DFT results

Compound	Case	Method	Remark	Harmonic free energy of adsorption at 10 Pa (200 °C) [eV]	Harmonic free energy of adsorption at 10 Pa (300 °C) [eV]	Harmonic free energy of adsorption at 10 Pa (400 °C) [eV]
Ni(iPr-dad)2 adsorbed on Ni/Si-terminated NiSi(111)	iPr-dad: 1,4-diisopropyl-1,4-diazabutadiene	rev-vdW-DF2	this method missed its lab check on binding energies	-0.21	0.13	0.46
CH<sub>3</sub>CH(CH<sub>3</sub>)OH* on TiSi<sub>2</sub>(131) (C54 phase, Si/Ti termination, cell with a < b < c)	-	RPBE//rev-vdW-DF2	the same calculation in rev-vdW-DF2 missed its lab check on binding energies	0.46	0.71	0.95
TiI3 adsorbed on TiN(100) exposing both N and Ti atoms	-	RPBE//rev-vdW-DF2	the same calculation in rev-vdW-DF2 missed its lab check on binding energies	-0.40	-0.11	0.18
N2 adsorbed on Si-terminated TiSi(210) (axes b < c < a)	-	r²SCAN+rVV10//rev-vdW-DF2	the same calculation in rev-vdW-DF2 missed its lab check on binding energies	0.39	0.60	0.81
Zn(C<sub>2</sub>H<sub>5</sub>)(acac) on Ru(0001)	acac: acetylacetonate	optB88-vdW//rev-vdW-DF2	the same calculation in rev-vdW-DF2 missed its lab check on binding energies	-0.99	-0.66	-0.34
PH<sub>3</sub> adspecies on the Si termination of Mo<sub>3</sub>Si(110)	-	r²SCAN+rVV10//rev-vdW-DF2	the same calculation in rev-vdW-DF2 missed its lab check on binding energies	-0.19	0.05	0.28
TiBr<sub>3</sub> adsorbed on the Al-terminated (110) surface of γ-TiAl	-	optB88-vdW//rev-vdW-DF2	the same calculation in rev-vdW-DF2 missed its lab check on binding energies	-1.42	-1.15	-0.87
BH<sub>3</sub>(ads) on Ni(111)	-	optB88-vdW//rev-vdW-DF2	the same calculation in rev-vdW-DF2 missed its lab check on binding energies	-0.93	-0.68	-0.44